Simulation summary

Formula; Space group; System; Method; Remark; Formation energy [eV]
Mg3Sn5O8; Pm, no. 6; neutral O vacancy defect (Vac_O) (site 4 of 8), 32-atom cell, chemical potentials of the pure elements; MACE-MPA-0+D3(BJ) (machine-learned potential); -; 4.25
CoPdNi10; Imm2, no. 44; neutral Pd antisite on the Ni site (Pd_Ni) (site 2 of 7), 36-atom cell, chemical potentials of the pure elements; BEEF-vdW; doubtful: it includes the strain energy of another functional's geometry; 0.48
AgZnBi; C2/m, no. 12; neutral Bi antisite on the Ag site (Bi_Ag), 24-atom cell, chemical potentials of the pure elements; DFT-PBEsol; -; 1.01
MgZrPdZn; F-43m, no. 216; neutral Mg vacancy defect (Vac_Mg), 32-atom cell, chemical potentials of the pure elements; DFT-r2SCAN; -; 2.48
ordered LaPt2Ge0.5Si1.5; P-4m2, no. 115; neutral Si vacancy defect (Vac_Si) (5-fold site), 30-atom cell, chemical potentials of the pure elements; PET-OMAD-S (machine-learned potential); -; 2.36
Al3N2As; P63mc; neutral H interstitial, 48-atom cell, from the pure elements; r2SCAN+SOC; -; 0.43
Pd12Ag3Cu; P4/mmm, no. 123; neutral Pd vacancy defect (Vac_Pd) (site 3 of 5), 32-atom cell, chemical potentials of the pure elements; DFT-PBEsol; -; 1.35
ordered Hf0.25Zr0.75P; P3m1, no. 156; neutral P vacancy defect (Vac_P) (site 3 of 4), 32-atom cell, chemical potentials of the pure elements; PET-MAD-S 1.6 (machine-learned potential); -; 3.84
La8Ir5Ni; I-4, no. 82; neutral Ir vacancy defect (Vac_Ir) (site 1 of 2), 28-atom cell, chemical potentials of the pure elements; DFT-r2SCAN; -; 1.10
La3Se2S; P-3m1, no. 164; neutral La vacancy defect (Vac_La) (next to 6 Se), 24-atom cell, chemical potentials of the pure elements; DFT-PBEsol; -; 2.20
La2PdAs; Cmcm, no. 63; neutral Pd vacancy defect (Vac_Pd), 32-atom cell, chemical potentials of the pure elements; PET-OMat-S (machine-learned potential); -; 1.81
Ga3P2As; P63mc, no. 186; neutral As vacancy defect (Vac_As), 36-atom cell, chemical potentials of the pure elements; PBEsol+D3(BJ); doubtful: it includes the strain energy of another functional's geometry; 3.10
NbMo15; Pm-3m; neutral Nb-on-Mo antisite (site 4 of 4), 32-atom cell, Nb-rich; DFT-r2SCAN; -; -0.37
PtPdTeSe3; Pc, no. 7; neutral Se vacancy defect (Vac_Se) (site 1 of 3), 24-atom cell, chemical potentials of the pure elements; optB88-vdW; doubtful: it includes the strain energy of another functional's geometry; 1.49
Ta2NbB6; P-31m; neutral B vacancy, 27-atom cell, from the pure elements; DFT-HSE06; doubtful: it includes the strain energy of another functional's geometry; -0.22
MnNiCu2; P4/mmm, no. 123; neutral H interstitial (H_i), 32-atom cell, chemical potentials of the pure elements; PET-OMat-S (machine-learned potential); -; 0.16
Ta2Pt9In; P4/mmm; neutral Ta-on-Pt antisite (site 4 of 4), 24-atom cell, from the pure elements; DFT-HSE06; doubtful: it includes the strain energy of another functional's geometry; 0.60
LaGaAl3; I4mm; neutral Al vacancy (4-fold site), 45-atom cell, from the pure elements; DFT-PBEsol; -; 0.77
ordered BaAg2Ga1.5Al0.5; C222, no. 21; neutral Al antisite on the Ag site (Al_Ag) (site 1 of 3), 30-atom cell, chemical potentials of the pure elements; vdW-DF3-opt2; doubtful: it includes the strain energy of another functional's geometry; -0.42
BaCu2Si; R-3m; neutral Si-on-Cu antisite, 32-atom cell, from the pure elements; vdW-DF-cx; doubtful: it includes the strain energy of another functional's geometry; -0.08
Sr4SbBr5; C2/m; neutral Sb-on-Br antisite (site 2 of 3), 30-atom cell, from the pure elements; r2SCAN+rVV10; doubtful: it includes the strain energy of another functional's geometry; 4.09
ordered PbS0.625Se0.375; P-1, no. 2; neutral Pb antisite on the Se site (Pb_Se) (site 2 of 2), 32-atom cell, chemical potentials of the pure elements; PET-OMAD-S (machine-learned potential); -; 2.51
Hf2Ti3Al2C3; R-3m, no. 166; neutral Al antisite on the Ti site (Al_Ti) (6-fold site), 40-atom cell, chemical potentials of the pure elements; vdW-DF2; doubtful: it includes the strain energy of another functional's geometry; 2.67
In2Ga3P4Sb; P1; neutral In vacancy (site 1 of 2), 30-atom cell, from the pure elements; r2SCAN+rVV10; doubtful; 3.77